Calculated properties

At the transition-state theory on r2SCAN+rVV10 level, the reaction OH* + iPrOH → OiPr* + H2O (iPrOH = isopropanol) on SiOCH model surface of methylated a-SiO2 (2.8 Si-CH3/nm², 1.4 OH/nm²) (lateral cell area 1.45 nm², under 10 Pa of gas) (remark: this method missed its lab check on sticking probabilities; one patch of a glass that a learned potential made; the slab may have a lower form) shows an activation energy for reaction out of the adsorbed state from the Arrhenius equation at 250 °C of 1.26 eV, a log₁₀ of the Arrhenius prefactor for the surface reaction starting from the adsorbed state, in s⁻¹, at 250 °C of 11.5, a log10[k(250 °C)/s⁻¹] for the adsorbed precursor state reacting of -0.6, a log10(k_rev/s⁻¹) at 250 °C of 1.1 and a log10 of the reactive sticking coefficient at 250 °C of -10.6. According to DFT-r2SCAN, Si migration by the vacancy mechanism in W (Im-3m) (on W's site, paired with a vacancy of W) has a Bader charge on Si in the most stable configuration of -0.39 e, a magnetic moment of Si in the lowest-energy state of 0.0 Bohr magnetons, a relaxation volume Ω_rel of the lowest-energy state of -8.2 Å3 and a nearest silicon-tungsten separation in the lowest-energy state of 2.69 Å. According to rev-vdW-DF2, ring-C5 adsorbed on Mo(321) (ring-C5: a ring of bare carbon atoms) has a shortest C–Mo bond length between adsorbate and surface of 2.15 Å and a longest C–C bond in the adsorbed species of 1.52 Å. At the rev-vdW-DF2 level, the CCHCHCCCH2CH2CO* fragmentation step giving CH2CH2CCCHCHC* + CO* on an Ir(211) slab shows a length of the breaking C-C bond at the TS of 1.89 Å, a ν_imag of the transition state (magnitude, slab frozen) of 342 cm-1, a net QTAIM charge on the adsorbate in the transition state of -0.64 e and a ZPE correction to Ea,fwd of -0.06 eV. At the r2SCAN on PBEsol geometries level, antisite mixing between the sublattices of intermetallic TiAl (P4/mmm) (chemical long-range order 0.00 on a scale from 0 for random to 1 for ordered) shows a g(EF), electronic density of states per atom at the Fermi level of 0.83 states/(eV atom) and a per-atom energy increase over the pristine crystal of 0.188 eV/atom. At the DFT-r2SCAN level, a Zn atom (bonded to 4 O and 1 H; to 5 O without the defect; 2.03 Å from the defect) at an O vacancy holding one H (charge +1; as H on metal; the missing O was bonded to 2 In, 1 Ga and 1 Zn; nearest metals Zn at 2.1 Å, Ga at 2.2 Å, In at 2.6 Å, In at 2.7 Å and Ga at 3.3 Å) in amorphous InGaZnO4 of low density (4.75 g/cm³) (remark: such values missed their lab check; a learned potential made the glass) shows a ⁶⁷Zn NQCC (C_Q) of -14.9 MHz and an EFG asymmetry parameter η of 0.76. According to HSE06 ΔSCF on r2SCAN+rVV10 geometries, an F atom (bonded to Ti, and to Al of the surface) of intact adsorbed TiF4 on amorphous Al2O3 surface at a coverage of 7.2 OH per nm² (coverage 0.90 × 10¹⁴ cm⁻²) (remark: its lab check passed, but had no case like this; one small patch, and a learned potential made the glass; the surface is metastable, as it has a lower form; partly dissociated, with a bond stretched by over 18%; a bond of the surface opens) has a F 1s binding energy (referenced to the vacuum level of the adsorbate-free surface, calibrated to one measured line) of 690.02 eV. According to RPBE + transition-state theory with r2SCAN vibrations, the hafnium silicide HfSi2 (Cmcm) (Hf-rich by 0.2 at.%) (remark: the same calculation in r2SCAN missed its lab check on diffusion in compounds; a lower path may exist) has an activation energy for net-transport (not tracer) diffusion of Hf along the a axis at 300 °C of 2.61 eV, a base-10 logarithm of the net-transport diffusion coefficient of hafnium along [100], as distinct from its tracer value, in cm²/s at 100 °C of -41.8, a base-10 logarithm of the net-transport diffusion coefficient of hafnium along [100], as distinct from its tracer value, in cm²/s at 300 °C of -29.5 and a base-10 logarithm of the net-transport diffusion coefficient of hafnium along [100], as distinct from its tracer value, in cm²/s at 400 °C of -26.1. At the DFT-r2SCAN level, ZnO (space group P6_3mc) doped with 8.8×10²⁰ cm⁻³ of Nb replacing 2.08% of the Zn atoms (periodic array of neutral dopants, at the undoped r2SCAN lattice, site symmetry m, no spin-orbit coupling) (remark: not checked against measurements; another form is close in energy, and other methods may prefer it) shows a mean energy of the second-lowest minority-spin Nb d level in the conduction band (above the valence band edge) of 3.39 eV, a bottom of the second-lowest minority-spin Nb d level in the conduction band (above the valence band edge) of 3.36 eV, a top of the second-lowest minority-spin Nb d level in the conduction band (above the valence band edge) of 3.41 eV, a filling of the second-lowest minority-spin Nb d level in the conduction band of 0.0 % and a share on Nb of the second-lowest minority-spin Nb d level in the conduction band of 72 %. According to HSEsol, substitutional zinc on the germanium site (Zn_Ge) in rutile GeO2 (P42/mnm) (charge-state-specific ground-state geometry) (remark: the supercell may bias an open shell's anisotropy; not checked against measurements) has a dE_f/dε_∥ ((001) biaxial strain, tension positive, charge state -1, EF = E_VBM) of -142 meV/% and a strain derivative of the defect formation energy under uniaxial tension along [100], charge state -1, Fermi level at the VBM of -37 meV/%. According to r2SCAN+rVV10, pseudomorphic Ta on Re(0001) has an ε2 (ε1 ≥ ε2, tensile positive), principal misfit strain vs its own bcc (110) of -16.5 %, an algebraically larger principal epitaxial strain, with the film's own bcc (110) as the unstrained reference (tensile positive) of 2.3 % and a coherency strain relative to fcc (111) with the same volume per atom (tensile positive) of -6.2 %. According to ωB97X-D3(BJ), gaseous Ni(C2H4)(CO)⁺ (doublet, cation of: carbonyl(ethylene)nickel) has a Hirshfeld charge q(Ni) of 0.41 e, a Hirshfeld charge on the C2H4 ligand of 0.34 e, a carbonyl ligand Hirshfeld charge q(CO) of 0.25 e, a Hirshfeld spin population ρ_spin(Ni) of 0.98, a Hirshfeld spin population on the ethylene ligand of 0.01 and a Hirshfeld spin population on the carbonyl ligand of 0.01. According to PBEsol ΔSCF on r2SCAN+rVV10 geometries, a Ge atom (in GeH; bonded to H, and to 3 Co of the surface) of reacted GeH4 (split into GeH (on Co) and 3 × H (on Co)) on clean (0001) surface of cobalt (coverage 1.19 × 10¹⁴ cm⁻²) (remark: its lab check passed, but had no case like this; a 3p hole stands in for the 3d one; other products may be lower) has a Ge 3d5/2 core-electron binding energy (CEBE) from EF on a scale anchored to one measured line of 29.03 eV. According to binary-encounter-Bethe (BEB) theory on Hartree-Fock orbitals with an ωB97M-V threshold, gaseous Ga(OEt)3 (name: triethoxogallium) (remark: not checked against measurements) has a total ionisation cross section σ_ion for 70 eV electrons of 22.6 Å², a total ionisation cross section σ_ion for 100 eV electrons of 22.6 Å², a total ionisation cross section σ_ion for 200 eV electrons of 18.8 Å², a total ionisation cross section σ_ion for 500 eV electrons of 11.5 Å² and a total ionisation cross section σ_ion for 1000 eV electrons of 7.13 Å². At the PBE0-D3(BJ)//ωB97X-D3(BJ) level, the reaction ZrH2Cl2(g) + e⁻ → ZrH2Cl(g) + Cl⁻(g) (remark: not checked against measurements; a structure keeps a stray imaginary mode) shows a thermodynamic energy threshold E_thr at 0 K of 1.65 eV. According to r2SCAN+rVV10, an isolated slab of 2 cation layers cleaved from bulk rutile TiO2 (P42/mnm) along the (101) plane (clean surface) (remark: not checked against measurements; the k-mesh can miss a band edge) has an ionisation energy I (mean of top and bottom faces) of 7.24 eV, an Eea averaged over the two sides of 4.38 eV and a calculated energy gap (counting any surface states) of 2.86 eV. According to RPBE//rev-vdW-DF2, the H-transfer step from adsorbed CH3CH2CH2 to the Ni(111) surface, CH3CH2CH2* → CH3CHCH2* + H* has a transition-state energy relative to the adsorbed reactant of 0.27 eV. According to r2SCAN+rVV10, polar orthorhombic HfO2 (space group Pca2₁) (in-plane lattice fixed to the polar phase's (101) plane at 0% biaxial strain, most stable orientation of this phase) has an effective coordination number around Hf of 6.8, an average first-shell bond length of Hf of 2.132 Å, an effective coordination number around O of 3.4 and an average first-shell bond length of O of 2.131 Å. At the DFT-r2SCAN level, C segregant at the Ta-terminated Cu(111)/WC-type TaN(0001) coincidence interface (interfacial solute density of one atom per 0.66 nm², 4:3 surface cells in coincidence at 30°, TaN side strained by -0.6% and -0.6%) (remark: not checked against measurements; an idealized interface, with no sites tried inside the TaN; the two sides sheared, so it depends on the coverage; the host has moments that may be an artifact; the conductor would break within itself first) shows a bulk-to-free-surface segregation energy of an interstitial solute, bulk Cu to TaN fracture surface (negative ⇒ segregation favoured) of -2.92 eV. At the rev-vdW-DF2 level, an ordered monolayer of the alkyne C20H38 (R-C≡CH → RCC* + ½ H2, R = octadecyl) on (111) face of bare copper (remark: not checked against measurements; a small difference, which magnifies errors) shows an energy change per molecule added on taking the packing density from 3.64 to 4.55 per nm² (negative if energy is released) of -2.0 eV and an energy change per molecule added on taking the packing density from 4.55 to 5.21 per nm² (negative if energy is released) of -2.1 eV. At the DFT-r2SCAN level, a Ga atom (with a share of the trapped electrons; neighbours O at 1.92, 1.93 and 1.96 Å; nearest metal Ga at 2.58 Å; 1.51 Å from the defect) at an O vacancy (charge 0; the missing O was bonded to 2 Ga and 1 Zn; nearest metals Ga at 1.5 Å, Ga at 1.6 Å, Zn at 2.1 Å, Zn at 3.4 Å and Ga at 3.5 Å) in amorphous In-Ga-Zn oxide (In:Ga:Zn = 1:2:1) (remark: such values missed their lab check; a learned potential made the glass) shows a quadrupole interaction constant C_Q of the ⁷¹Ga nucleus of -22.1 MHz and an EFG asymmetry parameter η of 0.61. At the rev-vdW-DF2//r2SCAN+rVV10 level, the etch step *PtF5 + *F → PtF6(g) (the Pt is an adatom, and takes F from the terrace) on Pt(111) with 0.9 F per nm² on its terrace (1.07 nm² cell) (remark: not checked against measurements; its electronic state is in doubt; other bonds change too) shows a ΔE to the adsorbed final state, prior to desorption of 0.11 eV. At the scalar-relativistic Hartree-Fock level, the Mn + Pb system (two neutral atoms in free space) (pair energy minus the sum of the isolated-atom energies, lowest state found) (remark: not checked against measurements; lacks spin-orbit coupling, which matters here) shows an interatomic potential energy U(r) at r = 1.6 Å of 19.99 eV, an interatomic potential energy U(r) at r = 1.8 Å of 9.327 eV, an interatomic potential energy U(r) at r = 2 Å of 4.065 eV, an interatomic potential energy U(r) at r = 2.2 Å of 1.439 eV and an interatomic potential energy U(r) at r = 2.4 Å of 0.155 eV. According to RPBE//r2SCAN+rVV10, the etch step (*Ge)2(*GeH)Si(OH) + HF(g) + HF(g) → (*Ge)2(*GeH)SiF + HF(g) + H2O(g) (HF replacing OH, with a second HF as the proton's relay) on Si0.5Ge0.5(100) surface with OH on the Si atom and H on the Ge atom of every dimer, on alternating sides of the dimer row (cleavage of the 1.66 Å bond of the Si initially coordinated by O at 1.66 Å and Ge at 2.39, 2.39 and 2.46 Å, cell area 1.22 nm²) (remark: r2SCAN+rVV10 missed its lab check on barriers; one random arrangement of the alloy) has a forward barrier from the adsorbed state of 1.01 eV, an E(TS) − E(separated reactants) of 0.30 eV, a reverse barrier height measured from the adsorbed product state of 0.89 eV and an overall activation barrier including desorption (largest uphill energy difference from any state to a later one) of 1.01 eV. At the r2SCAN on r2SCAN+rVV10 geometries level, a Ge atom (in GeH; bonded to H, and to 3 Rh of the surface) of reacted GeH4 (split into GeH (on Rh) and 3 × H (on Rh)) on clean (111) surface of rhodium (coverage 1.01 × 10¹⁴ cm⁻²) (remark: other products may be lower) shows a net Bader charge of the germanium atom in the ground state of 0.70 e, a Ge Bader charge (core-hole state, incl. hole charge) of 0.40 e and a core-hole-induced increase in the adsorbate's Bader electron count (overestimates CT) of 1.22. According to ωB97X-D3(BJ), gaseous Zr(OiPr)4⁻ (doublet, anion of: tetraisopropoxozirconium) (remark: the ion is at best metastable) has a ZPVE of 10.626 eV. According to RPBE//r2SCAN+rVV10, the removal of one surface atom as RuO2Cl2(g) on 0.25 ML O(hcp)-(2×2)/Ru(0001) + 11.9 Cl(ads) per nm² (simulation cell with a 1.01 nm² cross-section parallel to the surface) (remark: not checked against measurements; a rebuilt layer, which a real surface needn't reach; an upper bound) has an energy of removal at the most favourable site found, using surface ligands where any are needed of 1.14 eV. At the B2GP-PLYP-D3(BJ)//ωB97X-D3(BJ) level, the dissociation of SiCl3(OSiH3) into SiCl2(OSiH3) and Cl in the gas phase (remark: not checked against measurements) shows a BDE(0 K) of 4.74 eV. At the DFT-HSE06 level, interstitial O in amorphous In-Ga-Zn oxide (In:Ga:Zn = 3:2:1) (at a site where it rests at charge 0 as a peroxide ion, with O bonded to Ga at 1.97 Å, Ga at 2.02 Å, Zn at 2.15 Å, and O bonded to In at 2.18 Å, Zn at 2.24 Å) (remark: a learned potential made the glass; not checked against measurements, and a related check on crystals missed; the RPA puts such levels lower in energy; one site in one model) shows a (0/2-) defect level below the bottom of the conduction band of 0.68 eV. According to a collision-limit estimate on ωB97M-V//PBE0-D3(BJ), the gas-phase reaction B(OEt)3 → B(OEt)2 + OEt (remark: not checked against measurements) has an upper bound on log10(k∞/s⁻¹) at 200 °C of -41.0, an upper bound on log10(k∞/s⁻¹) at 300 °C of -30.1 and an upper bound on log10(k∞/s⁻¹) at 400 °C of -22.4. According to ωB97M-V without VV10//ωB97X-D3(BJ), gaseous Si(OMe)3(OAc) (name: (acetato)trimethoxysilane) has a permanent electric dipole moment of 1.33 D. According to r2SCAN+rVV10//rev-vdW-DF2, SiCl2F(a) → SiCl2(a) + F(a) on the Si-terminated (10-12) face of TaSi2 (remark: not checked against measurements) has a surface reaction energy ΔE, each adsorbate in its own cell of 0.31 eV.